DFT results

ωB97X-D3(BJ) run on gaseous Pt(CO)2(NMe3), name: dicarbonyl(trimethylamine)platinum finished: Pt–C distance (center to ligand) = 1.891 Å, distance between the platinum and nitrogen atoms = 2.321 Å, θ(C–Pt–C) = 129 °, bond angle ∠(C–Pt–N) = 116 °
ωB97X-D3(BJ) run on transition state of the gas-phase ligand exchange Pt(CH3)2(cod) + AlI3 → Pt(CH3)(cod)I + Al(CH3)I2, singlet path; cod: 1,5-cyclooctadiene finished: length of the Pt-C bond being cleaved = 2.73 Å, Pt–C Mayer BO (bond being broken) = 0.20, length of the Al-I bond being cleaved = 2.60 Å, Al–I Mayer BO (bond being broken) = 0.70, Pt-I distance (forming bond) = 2.71 Å, MBO(Pt···I) for the bond being formed = 0.54
ωB97X-D3(BJ) run on gas-phase ligand exchange Pt(CH3)3Cp + AlCl3 → Pt(CH3)3Cl + AlCpCl2 finished: d(Pt-C) for the reacting bond of reactant 1 = 2.32 Å, Mayer's bond order for the reacting platinum-carbon bond in the first-listed reactant = 1.37, Pt Hirshfeld charge (first reactant) = 0.49 e, bond distance d(Al–Cl) (reactant 2, reacting bond) = 2.07 Å, Mayer's bond order for the reacting aluminum-chlorine bond in the second-listed reactant = 1.27, Hirshfeld atomic charge q(Al) in the second reactant = 0.54 e